When a Pt-on-Zr substitution in baddeleyite (ZrO2) (charge +2, spin 1, about C1 symmetry, nucleus: O with 3 Zr at 2.05 to 2.20 Å, 2.76 Å from the atom with the most spin) is calculated with r2SCAN on HSE06 geometries (remark: a lower, rearranged state exists), the atomic spin population (Voronoi partitioning) is 0.055 electrons. When a complex of a F-on-O substitution and a La-on-Zr substitution in zircon (ZrSiO4) (charge +1, spin 1/2, about C1 symmetry, nucleus: Si with 4 O at 1.61 to 1.66 Å, 2.87 Å from the atom with the most spin) is calculated with r2SCAN on HSE06 geometries (remark: the defect's images may have set the spin's place), the atomic spin population (Voronoi partitioning) is -0.004 electrons. When a complex of a vanadium-on-Si substitution and a H interstitial in 4H-SiC (4H polytype, charge +1, spin 1/2, on the quasi-cubic site of Si, about C1 symmetry, nucleus: Si with 4 C at 1.85 to 1.95 Å and 1 V at 2.58 Å, 2.58 Å from the atom with the most spin) is calculated with hybrid DFT (HSE06), the atomic spin population (Voronoi partitioning) is 0.008 electrons, the s-projected spin magnetization within the atom's PAW sphere is 0.001 electrons, the p-orbital spin population in the atom's PAW sphere is -0.001 electrons and the d-projected spin magnetization within the atom's PAW sphere is 0.004 electrons. When a complex of an Al-on-Si substitution and a H interstitial in zircon-type HfSiO4 (charge +1, spin 1/2, about C1 symmetry, nucleus: Hf with 8 O at 2.05 to 2.31 Å, 2.2 Å from the atom with the most spin) is calculated with r2SCAN on HSE06 geometries, the atomic spin population (Voronoi partitioning) is -0.011 electrons. When Os on Sn's site in rutile SnO2 (P42/mnm) (charge +1, spin 3/2, about D2h symmetry, nucleus: Sn with 6 O at 2.05 to 2.12 Å, 3.72 Å from the atom with the most spin, mean of 4 alike) is calculated with PBEsol on HSE06 geometries, the atomic spin population (Voronoi partitioning) is 0.004 electrons. When W on Hf's site next to interstitial H in HfZrO4 (Pc) (polar orthorhombic phase, Hf and Zr in alternate (001) planes, charge +1, spin 1, about C1 symmetry, nucleus: Zr with 7 O at 2.03 to 2.27 Å, 3.37 Å from the atom with the most spin) is calculated with DD-PBE0 on HSE06 geometries, the atomic spin population (Voronoi partitioning) is 0.006 electrons. When a complex of a substitutional As atom and a lattice vacancy in Ge (at the measured lattice, charge -2, spin 1/2, about Cs symmetry, nucleus: Ge with 4 Ge at 2.45 to 2.49 Å, 4.32 Å from the atom with the most spin, mean of 2 alike) is calculated with hybrid DFT (HSE06) (remark: probably depends on the cell's size; sensitive to the k-mesh), the atomic spin population (Voronoi partitioning) is 0.036 electrons, the s-projected spin magnetization within the atom's PAW sphere is 0.003 electrons, the p-orbital spin population in the atom's PAW sphere is 0.019 electrons and the d-projected spin magnetization within the atom's PAW sphere is 0.001 electrons. When a complex of an Al-on-Hf substitution and a Cu interstitial in monoclinic HfO2 (P21/c) (charge -1, spin 1/2, about C1 symmetry, nucleus: Hf with 7 O at 2.08 to 2.28 Å and 1 Cu at 2.60 Å, 2.6 Å from the atom with the most spin) is calculated with PBEsol on HSE06 geometries (remark: this charge is never the stable one), the atomic spin population (Voronoi partitioning) is 0.136 electrons. We ran r2SCAN on HSE06 geometries on a complex of a vacant P site and a H interstitial in InP (charge +1, spin 1/2, about Cs symmetry, nucleus: In with 4 P at 2.56 to 2.57 Å, 4.26 Å from the atom with the most spin) (remark: this charge is never the stable one) and found that its atomic spin population (Voronoi partitioning) is 0.014 electrons. When a complex of a Hf-on-Al substitution and an Y-on-Al substitution in AlN (charge -1, spin 1, about Cs symmetry, nucleus: Al with 4 N at 1.82 to 1.90 Å, 5.47 Å from the atom with the most spin, mean of 2 alike) is calculated with hybrid DFT (HSE06), the atomic spin population (Voronoi partitioning) is 0.008 electrons, the s-projected spin magnetization within the atom's PAW sphere is 0.003 electrons, the p-orbital spin population in the atom's PAW sphere is 0.003 electrons and the d-projected spin magnetization within the atom's PAW sphere is 0.001 electrons. We ran r2SCAN on HSE06 geometries on W on In's site next to a vacancy of In in bixbyite In2O3 (Ia-3) (charge +1, spin 1/2, on the In site with 6 O at a mean 2.18 Å and the In site with 6 O at a mean 2.19 Å, about C1 symmetry, nucleus: O with 4 In at 2.16 to 2.22 Å, 2.66 Å from the atom with the most spin) (remark: this charge is never the stable one) and found that its atomic spin population (Voronoi partitioning) is 0.076 electrons. When interstitial Ta in zinc-blende GaAs (F-43m) (charge +2, spin 3/2, about Td symmetry, nucleus: Ta with 4 Ga at 2.67 to 2.68 Å and 6 As at 2.84 Å, part of the defect and with the most spin) is calculated with hybrid DFT (HSE06), the atomic spin population (Voronoi partitioning) is 1.843 electrons, the s-projected spin magnetization within the atom's PAW sphere is 0.247 electrons, the p-orbital spin population in the atom's PAW sphere is 0.001 electrons and the d-projected spin magnetization within the atom's PAW sphere is 1.486 electrons. We ran DD-PBE0 on HSE06 geometries on a complex of a substitutional Au atom and a substitutional Ge atom in Si (charge 0, spin 3/2, about C3v symmetry, nucleus: Si with 4 Si at 2.35 to 2.36 Å, 6.02 Å from the atom with the most spin, mean of 3 alike) (remark: the ground state is unsure) and found that its atomic spin population (Voronoi partitioning) is 0.034 electrons. We ran PBEsol on HSE06 geometries on a complex of an Ag-on-Zn substitution and a vacant O site in ZnO (charge +2, spin 1/2, about Cs symmetry, nucleus: Ag with 3 O at 2.04 to 2.13 Å, part of the defect and with the most spin) and found that its atomic spin population (Voronoi partitioning) is 0.307 electrons. We ran r2SCAN on HSE06 geometries on a vanadium-on-B substitution in cubic BN (charge -1, spin 3/2, about C3v symmetry, nucleus: V with 4 N at 1.85 to 1.86 Å, part of the defect and with the most spin) and found that its atomic spin population (Voronoi partitioning) is 2.127 electrons. We ran DD-PBE0 on HSE06 geometries on a complex of an Al-on-La substitution and a vacant O site in hexagonal La2O3 (P-3m1) (charge -1, spin 1/2, on the O site with 4 La at a mean 2.39 Å, about Cs symmetry, nucleus: La with 7 O at 2.37 to 2.81 Å, 3.91 Å from the atom with the most spin) and found that its atomic spin population (Voronoi partitioning) is 0.038 electrons. When a Ni-on-Si substitution in zinc-blende Si0.5Ge0.5 (an ordered alloy, charge -1, spin 1/2, about Cs symmetry, nucleus: Si with 4 Ge at 2.40 to 2.43 Å, 3.71 Å from the atom with the most spin, mean of 2 alike) is calculated with DD-PBE0 on HSE06 geometries (remark: not the lowest state that a search found; not HSE06's ground state), the atomic spin population (Voronoi partitioning) is 0.014 electrons. When a complex of a Zr-on-Si substitution and a Cu interstitial in low quartz (SiO2) (charge 0, spin 1/2, about C1 symmetry, nucleus: Si with 4 O at 1.59 to 1.62 Å, 4.74 Å from the atom with the most spin) is calculated with hybrid DFT (HSE06) (remark: this charge is never the stable one), the atomic spin population (Voronoi partitioning) is 0.002 electrons, the s-projected spin magnetization within the atom's PAW sphere is 0.001 electrons and the p-orbital spin population in the atom's PAW sphere is 0.001 electrons. We ran hybrid DFT (HSE06) on Hf on Al's site next to Si on Al's site in θ-Al2O3 (C2/m) (charge +1, spin 1/2, on the Al site with 4 O at a mean 1.77 Å and the Al site with 6 O at a mean 1.93 Å, about Cs symmetry, nucleus: Hf with 6 O at 2.03 to 2.25 Å, part of the defect and with the most spin) (remark: this charge is never the stable one) and found that its atomic spin population (Voronoi partitioning) is 0.430 electrons, its s-projected spin magnetization within the atom's PAW sphere is 0.009 electrons, its p-orbital spin population in the atom's PAW sphere is 0.006 electrons and its d-projected spin magnetization within the atom's PAW sphere is 0.341 electrons. We ran DD-PBE0 on HSE06 geometries on a Hf-on-Ga substitution in GaP (charge 0, spin 1/2, about D2 symmetry, nucleus: Ga with 4 P at 2.35 to 2.36 Å, 3.9 Å from the atom with the most spin, mean of 4 alike, the higher in isotropic coupling's size of 2 such) and found that its atomic spin population (Voronoi partitioning) is 0.012 electrons. We ran DD-PBE0 on HSE06 geometries on a complex of a Ge-on-Si substitution and a Hf-on-Si substitution in β-Si3N4 (charge -1, spin 1/2, about C1 symmetry, nucleus: Si with 4 N at 1.68 to 1.78 Å, 2.89 Å from the atom with the most spin, the lower in isotropic coupling's size of 2 such) (remark: this charge is never the stable one) and found that its atomic spin population (Voronoi partitioning) is 0.108 electrons. When a Ni-on-Ti substitution in rutile (TiO2) (charge +1, spin 1/2, about C1 symmetry, nucleus: Ti with 6 O at 1.82 to 2.24 Å, 2.24 Å from the atom with the most spin) is calculated with hybrid DFT (HSE06) (remark: this charge is never the stable one; the ground state is unsure), the atomic spin population (Voronoi partitioning) is -0.014 electrons, the s-projected spin magnetization within the atom's PAW sphere is -0.001 electrons, the p-orbital spin population in the atom's PAW sphere is -0.002 electrons and the d-projected spin magnetization within the atom's PAW sphere is -0.013 electrons. When a Sr-on-Ga substitution in β-Ga2O3 (C2/m) (charge +2, spin 3/2, on the Ga site with 6 O at a mean 2.00 Å, about Cs symmetry, nucleus: Ga with 4 O at 1.81 to 1.87 Å, 3.89 Å from the atom with the most spin, mean of 2 alike) is calculated with DD-PBE0 on HSE06 geometries (remark: a lower, rearranged state exists; a state with opposed spins is lower; the ground state is unsure), the atomic spin population (Voronoi partitioning) is -0.003 electrons.